Computed values

crystal, space group, system, theory, remark, result
amorphous HfO2 with 6.7 OH per nm², -, "reaction O-H* + HfCp(NMe2)3 → O-Hf(C5H5)(NMe2)2* + HNMe2 (HfCp(NMe2)3 = (cyclopentadienyl)tris(dimethylamido)hafnium) at a full inhibitor layer of hexanethiol (bound by HexSH + OH* → C6H13S* + H2O; 4.2 per nm²), 1.19 nm² cell, gas at 10 Pa", transition-state theory on r²SCAN+rVV10, "not checked against measurements; from a constrained structure, not a true saddle; one patch of a glass that a learned potential made; the final products' energy is unknown; with estimated vibrations", "log10(net TOF / s⁻¹) at 150 °C, without competing reactions -60.2; log10(net TOF / s⁻¹) at 250 °C, without competing reactions -50.1; log10(net TOF / s⁻¹) at 350 °C, without competing reactions -43.2"
"GaN(0001), with OH on three in four of the top Ga atoms and H2O on the rest", -, "reaction O-H* + HfCl4 → O-HfCl3* + HCl (first ligand exchange), 1.05 nm² slab cell", RPBE//r²SCAN+rVV10, not checked against measurements; other bonds change too; the polar slab has an unscreened field, "energy of adsorption before reaction, with negative values for bound states -0.14 eV; energy of reaction between isolated reactants and isolated products -0.17 eV; energy of reaction from isolated reactants to adsorbed products, before any product desorbs -0.16 eV; desorption energy E_des (gaseous product) -0.01 eV"
Co, P63/mmc, "randomly placed P atoms on Co sites, 6.2 per 100 lattice sites, begun with parallel moments, atoms at rest, averaged over directions, two spin channels in parallel", LDA + Kubo-Greenwood on PBEsol geometries, not checked against measurements; spin mixing could raise it; functionals differ widely on it, ρ0 43.5 μΩ·cm; concentration-normalised residual resistivity of the defects 7.0 μΩ cm per % of sites
clean molybdenum (110) surface, -, "ordered monolayer of the phosphonic acid C11H25O3P (R-PO(OH)2 → RPO3H* + ½ H2, R = undecyl), 4.09 molecules per square nanometre, with 2 in the computational cell", rev-vdW-DF2, not checked against measurements, reaction energy per molecule relative to the uncoated surface and gas-phase molecules (negative = favorable) -3.57 eV; SAM formation energy per area vs the unfunctionalized surface and gas-phase precursor (favorable when negative) -14.6 eV/nm²; Φ_bare 4.83 eV
"N-doped amorphous In-Ga-O (one N_O, In:Ga = 1:5)", -, "O site with bonds to Ga (1.87, 1.89 Å) and In (2.13 Å) before defect formation, εF at the CBM, μ = ½E(N₂) and ½E(O₂)", HSE06 hybrid DFT, "a learned potential made the glass; not checked against measurements, and a related check on crystals missed; a single hole may be bound too weakly; one site in one model", formation energy at charge 0 4.57 eV
rutile TiO2, P42/mnm, "F on O's site next to F on O's site, charge +2, atom: O with 3 Ti at 1.82 to 2.02 Å, 3.9 Å from the defect", r2SCAN meta-GGA, -, O Bader charge q (ground state) -1.14 e; Δq_Bader(O) relative to the pristine bulk 0.03 e
gas-phase reaction Y(NEtMe)3 → Y(NHMe)(NEtMe)2 + C2H4, -, -, PBE0-D3(BJ), not checked against measurements, 298 K reaction enthalpy 97.2 kJ mol⁻¹; entropy of reaction at 298 K and 1 bar 184 J/(mol K)
reaction [Al(H₂O)₆]³⁺ + NO₂⁻ ⇌ [Al(NO₂)(H₂O)₅]²⁺ + H₂O in aqueous solution, -, "ligand, in any protonation state: nitrite", PBE0-D3(BJ)/SMD//B3LYP-D4 with no outer waters, the same calculation in ωB97M-V/SMD missed its lab check; the method's mean absolute error on like measurements is 8.8 log units, log10 of the stability constant at 25 °C 6.8
O-deficient site (V_O) with added S close to the a-HfO₂/a-InGaZn₄O₇ interface, -, distance from interface 1 into the amorphous InGaZn₄O₇: 0.6 Å, HSE06 hybrid DFT, one site in one model; the glass itself may hold the carrier; includes a wider rearrangement of the stack; this method missed its lab check, "trap energy ET − EV for the +4/0 transition, with respect to the a-InGaZn₄O₇ valence band 2.02 eV; trap energy ET − EV for the +2/0 transition, with respect to the a-InGaZn₄O₇ valence band 2.01 eV"
interstitial Sn in amorphous InGaZnO₄, -, "net charge +4, mean of the cells", DD-PBE0 on r²SCAN geometries, not checked against measurements; a learned potential made the glass; a lower path may be missing, activation barrier for moving 10 Å from the ground-state site 3.82 eV
Ge_BV_N centre in freestanding single-layer hexagonal BN, -, -, HSE06 hybrid DFT, "such sites, shapes and spins missed their lab check", "net magnetic moment from spin at q = +2 0.0 μB; shortest Ge–N bond length, charge state +2 1.75 Å; net atomic charge of Ge from Bader analysis, charge state +2 1.27 e; net magnetic moment from spin at q = +1 1 μB; shortest Ge–N bond length, charge state +1 1.80 Å; net atomic charge of Ge from Bader analysis, charge state +1 1.23 e"
cubic scandium oxide, -, H_O defect, DD-RSH-CAM, this method missed its lab check on levels, photoluminescence linewidth at 300 K for recombination of a valence-band hole with the defect in charge state 0 0.71 eV